First-principles data

Formula	Space group	Method	Calculated least direct gap [eV]
As2Te2S	R-3m	HSE06	0.96